Computed values

With PBE, we obtain for a 2D slab of InSbSe3 (remark: doubtful) an EA of 4.70 eV.
With HSE06@PBE, we obtain for a sheet of SbNbC2 (+1.2% uniaxial strain in its plane, at right angles to a shortest lattice vector) (remark: doubtful) an EA of 4.75 eV.
With PBEsol, we obtain for a sheet of HfSeS an EA of 5.03 eV.
With revPBE, we obtain for a 2D slab of PtZrS4 (+0.8% uniaxial strain along the shortest lattice vector) an EA of 5.17 eV.